Computed values

| Compound | Symmetry | Method | ΔHf [eV atom⁻¹] |
|---|---|---|---|
| Sr2TiHfO6 | Fm-3m | MACE-MPA-0 (machine-learned potential) | -3.40 |